DFT results

| formula | symmetry | theory | bulk modulus K [GPa] |
|---|---|---|---|
| Ta2ZrSi6 | C222 | PET-OMat-S (machine-learned potential) | 161 |